Calculated properties

[rVV10] NiRe2O8 (P-3m1) (remark: doubtful): mean electron mass = 5.66 m_e